Simulation summary

At the ωB97M-V//ωB97X-D3(BJ) level, the gas-phase ion-pair formation e⁻ + GaH(NMe2)2 → GaH(NMe2)⁻ + NMe2⁺ (rearranged) + e⁻ (remark: not checked against measurements) shows a thermochemical threshold energy at 0 K of 7.58 eV.
At the r2SCAN-D4//ωB97X-D3(BJ) level, the gas-phase ion-pair formation e⁻ + CoCp(CO)(NCMe) → CoCp(NCMe)⁻ + CO⁺ + e⁻ (NCMe: acetonitrile) (remark: not checked against measurements; the double hybrid and the other functionals disagree; a ground state's spin is unsure) shows a thermochemical threshold energy at 0 K of 14.30 eV.
According to PBE0-D3(BJ)//ωB97X-D3(BJ), the gas-phase dissociative ionization e⁻ + Ti(OMe)4(OMe2) → Ti(OMe)3(OMe2) + OCH3⁺ (rearranged) + 2 e⁻ (remark: not checked against measurements) has a thermochemical threshold energy at 0 K of 11.10 eV.
At the CCSD(T)//ωB97X-D3(BJ) level, the gas-phase ion-pair formation e⁻ + SnCl2(SMe2) → SnCl2⁻ + Me2S⁺ + e⁻ (remark: not checked against measurements) shows a thermochemical threshold energy at 0 K of 7.90 eV.
According to PBE0-D3(BJ)//ωB97X-D3(BJ), the EI fragmentation channel e⁻ + Sb(t-C4H9)Cl2 → SbCl2⁺ + t-C4H9 + 2 e⁻ in the gas phase (remark: not checked against measurements) has a thermochemical threshold energy at 0 K of 10.46 eV.
According to r2SCAN-D4//ωB97X-D3(BJ), the gas-phase dissociative electron attachment e⁻ + SeH(NHtBu) → SeH⁻ + NHtBu (remark: not checked against measurements) has a thermochemical threshold energy at 0 K of -0.05 eV.
According to CCSD(T)//ωB97X-D3(BJ), the gas-phase dissociative ionization e⁻ + GeEt2Cl2 → GeEt2Cl + Cl⁺ + 2 e⁻ (remark: not checked against measurements) has a thermochemical threshold energy at 0 K of 17.23 eV.
At the ωB97M-V//ωB97X-D3(BJ) level, the gas-phase dissociative electron attachment e⁻ + VEt4 → VEt3⁻ (rearranged) + C2H5 (remark: not checked against measurements) shows a thermochemical threshold energy at 0 K of 1.04 eV.
According to ωB97M-V//ωB97X-D3(BJ), the gas-phase ion-pair formation e⁻ + As(NEt2)2(OH) → As(NEt2)(OH)⁻ + NEt2⁺ (rearranged) + e⁻ (remark: not checked against measurements) has a thermochemical threshold energy at 0 K of 6.71 eV.
At the r2SCAN-D4//ωB97X-D3(BJ) level, the gas-phase dissociative ionization e⁻ + W(CO)4(NMe3) → W(CO)4 + NMe3⁺ + 2 e⁻ (remark: not checked against measurements) shows a thermochemical threshold energy at 0 K of 9.22 eV.
At the r2SCAN-D4//ωB97X-D3(BJ) level, the gas-phase dissociative ionization e⁻ + CoCp(NCMe) → Co(NCMe)⁺ + Cp + 2 e⁻ (NCMe: acetonitrile) (remark: not checked against measurements; a ground state's spin is unsure) shows a thermochemical threshold energy at 0 K of 9.87 eV.
According to ωB97M-V//ωB97X-D3(BJ), the gas-phase dissociative electron attachment e⁻ + BMe2(dmp) → BMe(dmp) + CH3⁻ (dmp: 3-dimethylaminopropyl) (remark: not checked against measurements) has a thermochemical threshold energy at 0 K of 4.09 eV.
According to CCSD(T)//ωB97X-D3(BJ), the gas-phase dissociative ionization e⁻ + GaMe3(NCMe) → GaMe2(NCMe)⁺ + CH3 + 2 e⁻ (NCMe: acetonitrile) (remark: not checked against measurements) has a thermochemical threshold energy at 0 K of 8.04 eV.
According to CCSD(T)//ωB97X-D3(BJ), the gas-phase dissociative electron attachment e⁻ + Hnacnac → CH3NC(CH3)CHC(CH3)NH + CH3⁻ (parent molecule: N,N'-dimethyl-2,4-pentanediimine (enamine)) (remark: not checked against measurements) has a thermochemical threshold energy at 0 K of 3.02 eV.
According to ωB97M-V//ωB97X-D3(BJ), the gas-phase dissociative ionization e⁻ + Zr(NMe2)4 → Zr(NMe2)3 + NMe2⁺ (rearranged) + 2 e⁻ (remark: not checked against measurements) has a thermochemical threshold energy at 0 K of 9.55 eV.
At the CCSD(T)//ωB97X-D3(BJ) level, the gas-phase ion-pair formation e⁻ + GaCpMe2 → GaCpMe⁺ + CH3⁻ + e⁻ (remark: not checked against measurements) shows a thermochemical threshold energy at 0 K of 8.45 eV.
According to PBE0-D3(BJ)//ωB97X-D3(BJ), the gas-phase ion-pair formation e⁻ + Si(NMe2)3(OEt) → Si(NMe2)2(OEt)⁻ + NMe2⁺ (rearranged) + e⁻ (remark: not checked against measurements) has a thermochemical threshold energy at 0 K of 8.92 eV.
According to B2GP-PLYP-D3(BJ)//ωB97X-D3(BJ), the gas-phase dissociative electron attachment e⁻ + SbH(NEtMe)2 → SbH(NEtMe)⁻ + NEtMe (remark: not checked against measurements) has a thermochemical threshold energy at 0 K of 1.08 eV.
According to CCSD(T)//ωB97X-D3(BJ), the gas-phase dissociative electron attachment e⁻ + Si(SiMe3)F3 → Si(SiMe3)F2⁻ + F (remark: not checked against measurements) has a thermochemical threshold energy at 0 K of 5.32 eV.
According to r2SCAN-D4//ωB97X-D3(BJ), the dissociative attachment process e + Nb(CF3)Cl4 → Cl⁻ + Nb(CF3)Cl3 in the gas phase (remark: not checked against measurements) has a thermochemical threshold energy at 0 K of -0.24 eV.
According to ωB97M-V//ωB97X-D3(BJ), the gas-phase ion-pair formation e⁻ + La(NH2)(NEtMe)2 → La(NEtMe)2⁺ (rearranged) + NH2⁻ + e⁻ (remark: not checked against measurements) has a thermochemical threshold energy at 0 K of 7.80 eV.
According to CCSD(T)//ωB97X-D3(BJ), the gas-phase dissociative ionization e⁻ + RhCp(N2) → RhCp⁺ + N2 + 2 e⁻ (remark: not checked against measurements; some of this molecule's thresholds have a large triples correction; a ground state's spin is unsure) has a thermochemical threshold energy at 0 K of 7.31 eV.
According to PBE0-D3(BJ)//ωB97X-D3(BJ), the gas-phase ion-pair formation e⁻ + InH2(NMe2) → InH2⁻ + NMe2⁺ (rearranged) + e⁻ (remark: not checked against measurements) has a thermochemical threshold energy at 0 K of 7.13 eV.
At the r2SCAN-D4//ωB97X-D3(BJ) level, the gas-phase dissociative ionization e⁻ + W(NtBu)2(NMe2)2 → W(NtBu)2(NMe2) + NMe2⁺ (rearranged) + 2 e⁻ (remark: not checked against measurements) shows a thermochemical threshold energy at 0 K of 9.52 eV.
According to PBE0-D3(BJ)//ωB97X-D3(BJ), the gas-phase dissociative electron attachment e⁻ + S(NEtMe)2 → S(NEtMe)⁻ + NEtMe (remark: not checked against measurements) has a thermochemical threshold energy at 0 K of 0.83 eV.
At the r2SCAN-D4//ωB97X-D3(BJ) level, the gas-phase ion-pair formation e⁻ + ScH(NEtMe)2 → Sc(NEtMe)2⁺ (rearranged) + H⁻ + e⁻ (remark: not checked against measurements) shows a thermochemical threshold energy at 0 K of 7.17 eV.
At the CCSD(T)//ωB97X-D3(BJ) level, the gas-phase dissociative electron attachment e⁻ + PCl2(NHtBu) → PCl(NHtBu)⁻ + Cl (remark: not checked against measurements) shows a thermochemical threshold energy at 0 K of 2.14 eV.
According to CCSD(T)//ωB97X-D3(BJ), the gas-phase dissociative ionization e⁻ + ScH(NMe2)2 → ScH(NMe2) + NMe2⁺ (rearranged) + 2 e⁻ (remark: not checked against measurements) has a thermochemical threshold energy at 0 K of 9.78 eV.
According to B2GP-PLYP-D3(BJ)//ωB97X-D3(BJ), the gas-phase dissociative electron attachment e⁻ + GaCl2(hfac) → GaCl(hfac)⁻ + Cl (hfac: hexafluoroacetylacetonato) (remark: not checked against measurements) has a thermochemical threshold energy at 0 K of 1.26 eV.
According to CCSD(T)//ωB97X-D3(BJ), the gas-phase ion-pair formation e⁻ + Ti(NH2)2(NMe2) → Ti(NH2)2⁻ + NMe2⁺ (rearranged) + e⁻ (remark: not checked against measurements; spin-contaminated) has a thermochemical threshold energy at 0 K of 9.06 eV.
According to ωB97M-V//ωB97X-D3(BJ), the GaH2(hmds) + e⁻ → GaH2 + hmds⁻ DEA channel in the gas phase (hmds: bis(trimethylsilyl)amido) (remark: not checked against measurements) has a thermochemical threshold energy at 0 K of 1.50 eV.
At the CCSD(T)//ωB97X-D3(BJ) level, the gas-phase ion-pair formation e⁻ + Sc(OH)(OEt)2 → Sc(OEt)2⁺ + OH⁻ + e⁻ (remark: not checked against measurements) shows a thermochemical threshold energy at 0 K of 9.36 eV.